DFT results

According to DFT (r2SCAN), Hf2TaIr (P4/mmm) has a formation enthalpy of -0.50 eV atom⁻¹.
According to PBE0, Ag2Cu2TiSe4 (I-42m) (remark: without LO-TO splitting) has a top zone-centre optical mode of 331 1/cm.